According to HSEsol, Ti2RuNi2Si5 in I4mm (I4mm order with 69% unlike pairs) (remark: doubtful: it includes the strain energy of another functional's geometry) has an energy relative to the P4/mmm order of 10.40 meV/atom.